Calculated properties

- Mo5S7SeTe2 (space group No. 8), atomically thin sheet, 2 ML: r2SCAN+D3(BJ) (remark: doubtful) electron affinity 4.29 eV